Simulation summary

- Bi2W2O9 (space group Pbcn), Sn on Bi's site: DFT-HSE06 transition level above valence band (+1/-1) 2.35 eV, transition level below conduction band (+1/-1) 1.22 eV
- monoclinic Cu$_2$CdGeTeSe$_3$ (space group Cm), Pr on the Cd site: DFT-HSE06 (remark: 4f levels left out) transition level above valence band (+1/0) 0.80 eV, transition level below conduction band (+1/0) 0.00 eV
- orthorhombic Sr$_3$Fe$_2$O$_5$ (041) (space group Cmmm), terminated by a half layer of O, with SrO beneath, from the bulk band edges: DFT-HSE06 ionization potential 4.02 eV
- 4H-SiC, Co interstitial: r2SCAN with HSE06 band edges transition level above valence band (+3/+2) 0.01 eV, transition level below conduction band (+3/+2) 3.13 eV, transition level above valence band (+2/+1) 0.61 eV, transition level below conduction band (+2/+1) 2.54 eV, transition level above valence band (+1/0) 1.41 eV, transition level below conduction band (+1/0) 1.73 eV
- monoclinic Sr$_9$Cu$_2$Zn$_4$O$_{14}$ (space group C2/m), Li on the Zn site, site 4i at 0.39 0 0.8: r2SCAN with HSE06 band edges (remark: further charges may be stable) zero phonon line (electron capture at charge 0) 2.75 eV, relaxation energy (electron capture at charge 0) 0.71 eV, mean phonon energy (electron capture at charge 0) 57 meV, lower bound on the Huang Rhys factor (electron capture at charge 0) 12.6, classical barrier to nonradiative capture (electron capture at charge 0) 1.46 eV, emission peak if radiative (electron capture at charge 0) 2.04 eV
- orthorhombic ScGa$_2$ (001) (space group Cmmm), terminated by a half layer of Ga, with Sc$_2$Ga beneath: DFT-r2SCAN tensile surface stress averaged over directions 0.6 N/m
- 3R-AgNiO2 (space group R-3m): r2SCAN+U formation energy -0.76 eV per atom
- monoclinic Sr$_3$Ga$_2$P$_4$ (space group C2/c), Ga vacancy, in the growth that favours it most: r2SCAN with HSE06 band edges formation energy with Fermi level at valence band top (charge -3) 4.47 eV
- Cd$_{0.233}$Mg$_{0.767}$CN$_2$ (space group R$\bar{3}$m), random-alloy phase: DFT-r2SCAN mean nearest neighbour distances (Cd–N) 2.35 Å, mean nearest neighbour distances (Mg–N) 2.21 Å
- monoclinic ZrO2 (space group P21/c), Sc on Zr's site next to interstitial F: DFT-HSE06 (remark: Sc_Zr–F_i(0) can rearrange into a lower defect; the host may rearrange around Sc_Zr–F_i(0); Sc_Zr–F_i can rearrange into a lower defect) transition level above valence band (0/-2) 1.48 eV, transition level below conduction band (0/-2) 3.73 eV
- triclinic K$_2$Zn(NH$_2$)$_4$ (100) (space group P$\bar{1}$), terminated by 3 H (out of 4 H), with a half layer of N, N, H (out of 4 H) and Zn beneath, from the bulk band edges: DFT-HSE06 ionization potential 5.11 eV
- monoclinic Ge$_3$SeS$_2$ (space group P2$_1$/m), Se vacancy: DD-RSH-CAM transition level above valence band (+1/0) 0.11 eV, transition level below conduction band (+1/0) 0.74 eV
- AgMgGaF6 (space group P-31c), F vacancy: DD-RSH-CAM transition level above valence band (+1/-1) 6.10 eV, transition level below conduction band (+1/-1) 2.53 eV
- cubic Y$_3$ScO$_6$ (space group Ia$\bar{3}$), O vacancy: DD-RSH-CAM transition level above valence band (+2/+1) 4.05 eV, transition level below conduction band (+2/+1) 2.67 eV, transition level above valence band (+1/0) 5.16 eV, transition level below conduction band (+1/0) 1.57 eV, transition level above valence band (0/-1) 6.16 eV, transition level below conduction band (0/-1) 0.56 eV
- monoclinic TiTa$_2$Se$_6$ (space group C2/m): r2SCAN+rVV10 exfoliation energy 21.3 meV/Å², exfoliation energy 75 meV/atom, exfoliation energy from a better stacking 23.1 meV/Å², layer states at Fermi level 0.45 per eV per atom, layer work function 4.96 eV
- Sr3WN4 (space group Pmn21), O on N's site, site 4b at 0.2 0.69 0.55, in the growth that favours it most: r2SCAN with HSE06 band edges formation energy with Fermi level at valence band top (charge +1) -0.73 eV, formation energy with Fermi level at valence band top (charge -1) 4.50 eV